When interstitial Ga at the 90° Shockley partial in Si [Fd-3m] (Burgers vector 1/6⟨112⟩, line along ⟨110⟩, glide plane (111), core structure: glide set, with the single-period reconstruction, one defect per 15.4 Å of line) is calculated with HSE06 on r²SCAN geometries (remark: the same calculation in r2SCAN missed its lab check; the clean core has a lower form, which was corrected for), the binding energy to the dislocation (positive if they attract, Fermi level 0.1 eV above the valence band) is 0.92 eV and the binding energy to the dislocation (positive if they attract, Fermi level 0.98 eV above the valence band) is 1.61 eV. When interstitial Si at the Si core of the Lomer edge dislocation in SiC [F-43m] (Burgers vector 1/2⟨110⟩, line along ⟨110⟩, glide plane (001), core structure: 5/7 ring, one defect per 12.3 Å of line) is calculated with HSE06 on r²SCAN geometries (remark: the same calculation in r2SCAN missed its lab check in Si; an electronic state is unsure; the crystal between the cell's cores is strongly sheared), the binding energy to the dislocation (positive if they attract, Fermi level 0.34 eV above the valence band) is 4.82 eV and the binding energy to the dislocation (positive if they attract, Fermi level 2.18 eV above the valence band) is 7.88 eV.